Simulation summary

K2LaCdF8 in Pmmm by r2SCAN → ΔE_hull 63 meV per atom, atomization energy per atom 4.23 eV atom⁻¹, volumetric mass density 4.06 g/cc